DFT (r2SCAN) predicts that chromium(III) sulfide (Cr2S3) (R-3c, #167) has an EFG tensor eigenvalue Vzz for Cr of 0.196 ×10²¹ V/m², a chromium electric field gradient (EFG) asymmetry parameter of 0.00, a size of the Cr NMR quadrupolar coupling CQ of 0.709 MHz, a highest Cr NQR frequency of 0.355 MHz, an EFG tensor eigenvalue Vzz for S of -4.48 ×10²¹ V/m² and a sulfur electric field gradient (EFG) asymmetry parameter of 0.01. DFT (r2SCAN) predicts that Ca3NiAl3Ge2 (P-62m, #189) has an EFG tensor eigenvalue Vzz for Ge of -14.9 ×10²¹ V/m², a germanium electric field gradient (EFG) asymmetry parameter of 0.00, a size of the Ge NMR quadrupolar coupling CQ of 70.4 MHz and a highest Ge NQR frequency of 11.7 MHz. DFT (r2SCAN) gives YCo2B2C (I4/mmm, #139) an EFG tensor eigenvalue Vzz for Y of 6.77 ×10²¹ V/m², an yttrium electric field gradient (EFG) asymmetry parameter of 0.00, an EFG tensor eigenvalue Vzz for Co of 4.49 ×10²¹ V/m², a cobalt electric field gradient (EFG) asymmetry parameter of 0.00, a size of the Co NMR quadrupolar coupling CQ of 45.6 MHz and a highest Co NQR frequency of 9.77 MHz. r²SCAN+rVV10 gives AgBrCl2 (R-3m, #166) an EFG tensor eigenvalue Vzz for Ag of -0.23 ×10²¹ V/m², a silver electric field gradient (EFG) asymmetry parameter of 0.00, an EFG tensor eigenvalue Vzz for Br of 130 ×10²¹ V/m², a bromine electric field gradient (EFG) asymmetry parameter of 0.00, a size of the Br NMR quadrupolar coupling CQ of 970 MHz and a highest Br NQR frequency of 485 MHz. DFT (r2SCAN) predicts that Cu8ZnIn2 (Immm) has an EFG tensor eigenvalue Vzz for Zn of -1.64 ×10²¹ V/m², a zinc electric field gradient (EFG) asymmetry parameter of 0.03, a size of the Zn NMR quadrupolar coupling CQ of 4.85 MHz, a highest Zn NQR frequency of 1.46 MHz, an EFG tensor eigenvalue Vzz for In of 8.56 ×10²¹ V/m² and an indium electric field gradient (EFG) asymmetry parameter of 0.76. DFT (r2SCAN) gives NbV2B (Cmcm) an EFG tensor eigenvalue Vzz for Nb of 6.47 ×10²¹ V/m², a niobium electric field gradient (EFG) asymmetry parameter of 0.15, a size of the Nb NMR quadrupolar coupling CQ of 50.1 MHz, a highest Nb NQR frequency of 8.33 MHz, an EFG tensor eigenvalue Vzz for V of -2.67 ×10²¹ V/m² and a vanadium electric field gradient (EFG) asymmetry parameter of 0.59. DFT (r2SCAN) gives Sc5Ga2Sn2 (Cmce, #64) an EFG tensor eigenvalue Vzz for Ga of 3.94 ×10²¹ V/m², a gallium electric field gradient (EFG) asymmetry parameter of 0.25, a size of the Ga NMR quadrupolar coupling CQ of 16.3 MHz, a highest Ga NQR frequency of 8.23 MHz, an EFG tensor eigenvalue Vzz for Sn of 14.8 ×10²¹ V/m² and a tin electric field gradient (EFG) asymmetry parameter of 0.07. DFT (r2SCAN) gives Ba3Al2Sn2 (Immm, #71) an EFG tensor eigenvalue Vzz for Al of -1.46 ×10²¹ V/m², an aluminum electric field gradient (EFG) asymmetry parameter of 0.10, a size of the Al NMR quadrupolar coupling CQ of 5.19 MHz, a highest Al NQR frequency of 1.55 MHz, an EFG tensor eigenvalue Vzz for Sn of -6.14 ×10²¹ V/m² and a tin electric field gradient (EFG) asymmetry parameter of 0.87. r²SCAN+rVV10 predicts that Ba3WP4 (Pbca, #61) has an EFG tensor eigenvalue Vzz for W of 3.74 ×10²¹ V/m² and a tungsten electric field gradient (EFG) asymmetry parameter of 0.49. DFT (r2SCAN) gives ZrRh6Al5 (Cmmm, #65) an EFG tensor eigenvalue Vzz for Zr of 0.96 ×10²¹ V/m², a zirconium electric field gradient (EFG) asymmetry parameter of 0.20, a size of the Zr NMR quadrupolar coupling CQ of 4.07 MHz and a highest Zr NQR frequency of 1.21 MHz. DFT (r2SCAN) gives MgTaRu2 (P4/mmm, #123) an EFG tensor eigenvalue Vzz for Mg of 0.14 ×10²¹ V/m², a magnesium electric field gradient (EFG) asymmetry parameter of 0.00, a size of the Mg NMR quadrupolar coupling CQ of 0.658 MHz, a highest Mg NQR frequency of 0.197 MHz, an EFG tensor eigenvalue Vzz for Ta of 5.75 ×10²¹ V/m² and a tantalum electric field gradient (EFG) asymmetry parameter of 0.00. DFT (r2SCAN) gives Hf3TiC2Se2 (P3m1, #156) an EFG tensor eigenvalue Vzz for Ti of 0.88 ×10²¹ V/m², a titanium electric field gradient (EFG) asymmetry parameter of 0.00, a size of the Ti NMR quadrupolar coupling CQ of 5.25 MHz and a highest Ti NQR frequency of 1.12 MHz. r²SCAN+rVV10 predicts that PtTeSe (P3m1, #156) has an EFG tensor eigenvalue Vzz for Te of -7.58 ×10²¹ V/m², a tellurium electric field gradient (EFG) asymmetry parameter of 0.00, an EFG tensor eigenvalue Vzz for Se of -1.52 ×10²¹ V/m² and a selenium electric field gradient (EFG) asymmetry parameter of 0.00. r²SCAN+rVV10 predicts that TaTeS (P21/m, #11) has an EFG tensor eigenvalue Vzz for S of 1.39 ×10²¹ V/m², a sulfur electric field gradient (EFG) asymmetry parameter of 0.12, a size of the S NMR quadrupolar coupling CQ of 2.33 MHz and a highest S NQR frequency of 1.17 MHz. r²SCAN+rVV10 predicts that C12H18N4NiO3 (P-1) has an EFG tensor eigenvalue Vzz for Ni of -11.2 ×10²¹ V/m², a nickel electric field gradient (EFG) asymmetry parameter of 0.42, a size of the Ni NMR quadrupolar coupling CQ of 44.0 MHz and a highest Ni NQR frequency of 22.6 MHz. DFT (r2SCAN) gives LaTc2Si2B (P4/mmm, #123) an EFG tensor eigenvalue Vzz for La of -15.2 ×10²¹ V/m², a lanthanum electric field gradient (EFG) asymmetry parameter of 0.00, a size of the La NMR quadrupolar coupling CQ of 75.7 MHz, a highest La NQR frequency of 16.2 MHz, an EFG tensor eigenvalue Vzz for Tc of 9.30 ×10²¹ V/m² and a technetium electric field gradient (EFG) asymmetry parameter of 0.84. r²SCAN+U gives Ba2CaCeGd2Cu2Ti2O14 (P4mm) an EFG tensor eigenvalue Vzz for Ca of -2.96 ×10²¹ V/m², a calcium electric field gradient (EFG) asymmetry parameter of 0.00, a size of the Ca NMR quadrupolar coupling CQ of 2.92 MHz and a highest Ca NQR frequency of 0.626 MHz. DFT (r2SCAN) gives Na2AgYF6 (P21/c, #14) an EFG tensor eigenvalue Vzz for Na of -1.01 ×10²¹ V/m², a sodium electric field gradient (EFG) asymmetry parameter of 0.46, a size of the Na NMR quadrupolar coupling CQ of 2.54 MHz, a highest Na NQR frequency of 1.31 MHz, an EFG tensor eigenvalue Vzz for Ag of -10.9 ×10²¹ V/m² and a silver electric field gradient (EFG) asymmetry parameter of 0.75. DFT (r2SCAN) predicts that V6InSb (Pm-3, #200) has an EFG tensor eigenvalue Vzz for V of -2.74 ×10²¹ V/m², a vanadium electric field gradient (EFG) asymmetry parameter of 0.96, a size of the V NMR quadrupolar coupling CQ of 3.44 MHz, a highest V NQR frequency of 0.664 MHz, an EFG tensor eigenvalue Vzz for In of 2.44 ×10²¹ V/m² and an indium electric field gradient (EFG) asymmetry parameter of 0.00. r²SCAN+U predicts that FeIn2O4 (I41/amd, #141) has an EFG tensor eigenvalue Vzz for Fe of 20.1 ×10²¹ V/m², an iron electric field gradient (EFG) asymmetry parameter of 0.00, an EFG tensor eigenvalue Vzz for In of -2.27 ×10²¹ V/m², an indium electric field gradient (EFG) asymmetry parameter of 0.83, a size of the In NMR quadrupolar coupling CQ of 42.4 MHz and a highest In NQR frequency of 6.65 MHz. r²SCAN+U predicts that Cr(Se2O5)(HSeO3) (P21/c) has an EFG tensor eigenvalue Vzz for Cr of 0.44 ×10²¹ V/m², a chromium electric field gradient (EFG) asymmetry parameter of 0.58, a size of the Cr NMR quadrupolar coupling CQ of 1.61 MHz, a highest Cr NQR frequency of 0.850 MHz, an EFG tensor eigenvalue Vzz for H of 2.82 ×10²¹ V/m² and a hydrogen electric field gradient (EFG) asymmetry parameter of 0.18. DFT (r2SCAN) predicts that VCo5Ga2 (I4/mmm, #139) has an EFG tensor eigenvalue Vzz for V of 1.22 ×10²¹ V/m², a vanadium electric field gradient (EFG) asymmetry parameter of 0.00, a size of the V NMR quadrupolar coupling CQ of 1.54 MHz, a highest V NQR frequency of 0.329 MHz, an EFG tensor eigenvalue Vzz for Ga of -3.56 ×10²¹ V/m² and a gallium electric field gradient (EFG) asymmetry parameter of 0.00. DFT (r2SCAN) predicts that Gd3CuSnS7 (P63, #173) has an EFG tensor eigenvalue Vzz for Gd of -10.5 ×10²¹ V/m², a gadolinium electric field gradient (EFG) asymmetry parameter of 0.36, a size of the Gd NMR quadrupolar coupling CQ of 322 MHz, a highest Gd NQR frequency of 164 MHz, an EFG tensor eigenvalue Vzz for Cu of 9.23 ×10²¹ V/m² and a copper electric field gradient (EFG) asymmetry parameter of 0.00. r²SCAN+U gives SrCu(SeO4)2 (P-1) an EFG tensor eigenvalue Vzz for Sr of 2.73 ×10²¹ V/m², a strontium electric field gradient (EFG) asymmetry parameter of 0.89, a size of the Sr NMR quadrupolar coupling CQ of 20.1 MHz, a highest Sr NQR frequency of 3.13 MHz, an EFG tensor eigenvalue Vzz for Cu of -23.1 ×10²¹ V/m² and a copper electric field gradient (EFG) asymmetry parameter of 0.10. DFT (r2SCAN) gives ordered Ba0.5Ca0.5Rh2 (F-43m, #216) an EFG tensor eigenvalue Vzz for Ba of 0.00 ×10²¹ V/m², an EFG tensor eigenvalue Vzz for Ca of 0.00 ×10²¹ V/m², an EFG tensor eigenvalue Vzz for Rh of -3.36 ×10²¹ V/m² and a rhodium electric field gradient (EFG) asymmetry parameter of 0.00. DFT (r2SCAN) gives CsRbZnSn (P21/m, #11) an EFG tensor eigenvalue Vzz for Cs of -4.84 ×10²¹ V/m², a cesium electric field gradient (EFG) asymmetry parameter of 0.53, a size of the Cs NMR quadrupolar coupling CQ of 0.401 MHz, a highest Cs NQR frequency of 0.084 MHz, an EFG tensor eigenvalue Vzz for Rb of 1.37 ×10²¹ V/m² and a rubidium electric field gradient (EFG) asymmetry parameter of 0.09. DFT (r2SCAN) gives PdNb2O6 (C2/c, #15) an EFG tensor eigenvalue Vzz for Nb of 4.74 ×10²¹ V/m², a niobium electric field gradient (EFG) asymmetry parameter of 0.63, a size of the Nb NMR quadrupolar coupling CQ of 36.7 MHz and a highest Nb NQR frequency of 5.91 MHz. r²SCAN+rVV10 predicts that LaPdSb2 (P4/nmm) has an EFG tensor eigenvalue Vzz for La of -2.25 ×10²¹ V/m², a lanthanum electric field gradient (EFG) asymmetry parameter of 0.00, a size of the La NMR quadrupolar coupling CQ of 11.2 MHz, a highest La NQR frequency of 2.41 MHz, an EFG tensor eigenvalue Vzz for Pd of 2.96 ×10²¹ V/m² and a palladium electric field gradient (EFG) asymmetry parameter of 0.00. r²SCAN+rVV10 predicts that Ba2PbB2S6 (C2/m, #12) has an EFG tensor eigenvalue Vzz for Ba of 4.69 ×10²¹ V/m², a barium electric field gradient (EFG) asymmetry parameter of 0.01, a size of the Ba NMR quadrupolar coupling CQ of 26.8 MHz, a highest Ba NQR frequency of 13.4 MHz, an EFG tensor eigenvalue Vzz for Pb of 27.5 ×10²¹ V/m² and a lead electric field gradient (EFG) asymmetry parameter of 0.39. r²SCAN+rVV10 predicts that Mg(IO3)Cl (Cmce, #64) has an EFG tensor eigenvalue Vzz for Mg of 0.86 ×10²¹ V/m², a magnesium electric field gradient (EFG) asymmetry parameter of 0.98, a size of the Mg NMR quadrupolar coupling CQ of 4.13 MHz, a highest Mg NQR frequency of 1.10 MHz, an EFG tensor eigenvalue Vzz for I of -58.4 ×10²¹ V/m² and an iodine electric field gradient (EFG) asymmetry parameter of 0.18. DFT (r2SCAN) gives Nb4CoP (P4/mcc, #124) an EFG tensor eigenvalue Vzz for Nb of 4.09 ×10²¹ V/m², a niobium electric field gradient (EFG) asymmetry parameter of 0.71, a size of the Nb NMR quadrupolar coupling CQ of 31.6 MHz, a highest Nb NQR frequency of 5.05 MHz, an EFG tensor eigenvalue Vzz for Co of 1.39 ×10²¹ V/m² and a cobalt electric field gradient (EFG) asymmetry parameter of 0.00. r²SCAN+rVV10 predicts that YMgAlSe4 (Imma, #74) has an EFG tensor eigenvalue Vzz for Y of 3.20 ×10²¹ V/m², an yttrium electric field gradient (EFG) asymmetry parameter of 0.08, an EFG tensor eigenvalue Vzz for Mg of 0.52 ×10²¹ V/m², a magnesium electric field gradient (EFG) asymmetry parameter of 0.08, a size of the Mg NMR quadrupolar coupling CQ of 2.48 MHz and a highest Mg NQR frequency of 0.743 MHz.